First-principles data

r²SCAN+D4 predicts that PtXeF8 (space group P-1) has a heat of formation of -1.1 eV atom⁻¹.
DFT (r2SCAN) predicts that Co<sub>3</sub>WZr<sub>2</sub> (space group R-3m) has a heat of formation of -0.1 eV atom⁻¹.